[DFT-PBEsol] GaAlBN₃ in No. 9, neutral aluminum vacancy (V(Al)), 36-atom cell: total magnetic moment per cell = 2.942 μ_B, largest atomic spin magnetic moment = 0.449 μ_B